Calculated properties

Formula	Space group	Functional	Optimally tuned short-range exact-exchange fraction [%]	Second central moment of the Wannier function used in the tuning procedure [Å²]
Rb$_{2}$TiSe$_{3}$	Cmcm	an optimally tuned hybrid (PBE-based)	33.0	2.51
trigonal YOF	-	an optimally tuned hybrid (PBE-based)	27.5	2.36
vacancy-ordered double perovskite Cs2TeCl6	Fm-3m	an optimally tuned hybrid (PBE-based)	38.0	7.52
LaBiO$_{2}$Te	Cmcm	an optimally tuned hybrid (PBE-based)	26.9	3.83
SrH2	Fm-3m	an optimally tuned hybrid (PBE-based)	41.5	1.70
SrLaNI$_{2}$	C2/m	an optimally tuned hybrid (PBE-based)	16.7	2.49
KAgF2	I41/amd	an optimally tuned hybrid (PBE-based)	46.8	2.23
K$_{2}$ZnO$_{2}$	Ibam	an optimally tuned hybrid (PBE-based)	25.9	1.31
MgZnTi2O6	R3	an optimally tuned hybrid (PBE-based)	23.5	1.06
ThOS	P4/nmm	an optimally tuned hybrid (PBE-based)	28.8	2.41
Mg2PoTe	I-42d	an optimally tuned hybrid (PBE-based)	45.1	3.21
cubic KTaO$_{3}$	-	an optimally tuned hybrid (PBE-based)	24.2	1.21